When polar orthorhombic Hf<sub>0.5</sub>Zr<sub>0.5</sub>O<sub>2</sub> (space group 29) with cation-site Y at 12.5% and compensating O vacancies on 3.12% of the O sublattice ((111) film, in-plane biaxial strain -2%, a single quasi-random Hf<sub>14</sub>Zr<sub>14</sub>Y<sub>4</sub>O<sub>62</sub> configuration) is calculated with HSE06 on r²SCAN+rVV10 geometries (remark: not checked against measurements), the calculated E<sub>g</sub> (counting any defect levels) is 5.4 eV. When Mg and Mo co-doped wurtzite GaN (12.5% and 4.17% of cation sites, respectively) (stress-free, Ga<sub>40</sub>Mg<sub>6</sub>Mo<sub>2</sub>N<sub>48</sub> SQS supercell, one configuration) is calculated with PBEsol (remark: the same calculation in HSE06 missed its lab check), the calculated E<sub>g</sub> (counting any defect levels) is 0.9 eV. We ran r2SCAN on rock salt Ga0.75Sc0.25N with Y on 16.7% of the cation sites (stress-free, one quasi-random Ga28Sc12Y8N48 cell) (remark: the same calculation in HSE06 missed its lab check) and found that its calculated E<sub>g</sub> (counting any defect levels) is 1.9 eV. When rutile TiO2 with 1 Hf for Ti in 16 formula units (stress-free, space group Fmm2) is calculated with PBEsol (remark: not checked against measurements), the calculated E<sub>g</sub> is 1.9 eV. We ran LDA on orthorhombic antipolar ZrO<sub>2</sub> (space group No. 61, Pbca) containing aluminum on 6.25% of its cation sites and charge-balancing oxygen vacancies on 1.56% of its O sites (epitaxial constraint: polar phase (001), biaxial strain +3%, orientation of lowest energy for this phase, 1 SQS, Zr<sub>30</sub>Al<sub>2</sub>O<sub>63</sub>) (remark: not checked against measurements) and found that its calculated E<sub>g</sub> (counting any defect levels) is 3.5 eV. When anatase TiO<sub>2</sub> co-doped with 1 B substituting for Ti and 1 interstitial H per 8 formula units (most stable arrangement identified, P1 cell fully relaxed at 0 GPa) is calculated with PBEsol (remark: not checked against measurements), the calculated E<sub>g</sub> is 2.1 eV. When Hf<sub>0.5</sub>Zr<sub>0.5</sub>O<sub>2</sub> in the monoclinic P21/c phase with cation-site fractions of 6.25% Al and 3.12% Ce and a compensating O-site vacancy fraction of 1.56% (stress-free, Zr<sub>15</sub>Hf<sub>14</sub>Al<sub>2</sub>CeO<sub>63</sub> SQS supercell, one configuration) is calculated with LDA (remark: not checked against measurements), the calculated E<sub>g</sub> (counting any defect levels) is 2.1 eV. When HfO<sub>2</sub>, orthorhombic, space group Pbcn (No. 60) (pinned to the (001) surface mesh of the polar phase at -2% biaxial strain, own lowest-energy film orientation) is calculated with r2SCAN (remark: not checked against measurements), the calculated E<sub>g</sub> is 5.4 eV. When the head-to-tail 90° domain wall on (011) in polar orthorhombic (Pca21) Zr0.75Hf0.25O2 (a twin that exchanges b and c, by the operation (-a,c,b), cations ordered with one Hf in each 12-atom cell) is calculated with HSE06 on r²SCAN+rVV10 geometries (remark: not checked against measurements), the calculated E<sub>g</sub> (of a single domain, on the supercell's k-mesh) is 5.6 eV, the calculated E<sub>g</sub> (with the walls, on the supercell's k-mesh) is 5.2 eV, the valence-band edge shift with respect to the single domain is 0.10 eV, the CBM relative to the single-domain CBM is -0.29 eV and the size of the potential step across the wall is 0.37 eV. When Sr-doped monoclinic HfO<sub>2</sub> (P21/c) with Sr on 3.12% of cation sites and charge-compensating vacancies on 1.56% of O sites (epitaxial constraint: polar phase (001), biaxial strain +1%, orientation of lowest energy for this phase, 1 SQS, Hf<sub>31</sub>SrO<sub>63</sub>) is calculated with r2SCAN (remark: not checked against measurements), the calculated E<sub>g</sub> (counting any defect levels) is 4.4 eV. When C-doped tetragonal HfO<sub>2</sub> (P42/nmc) with 3.12% of the cation sites substituted (stress-free, Hf<sub>31</sub>CO<sub>64</sub> SQS supercell, one configuration) is calculated with r2SCAN (remark: not checked against measurements; the tetragonal cell is distorted, and is tetragonal only on average), the calculated E<sub>g</sub> (counting any defect levels) is 5.0 eV. When antipolar orthorhombic (Pbca) HfO<sub>2</sub> doped with 6.25 cat.% Ti (epitaxial constraint: polar phase (001), biaxial strain +3%, orientation of lowest energy for this phase, 1 SQS, Hf<sub>30</sub>Ti<sub>2</sub>O<sub>64</sub>) is calculated with r²SCAN+rVV10 (remark: not checked against measurements), the calculated E<sub>g</sub> (counting any defect levels) is 3.2 eV.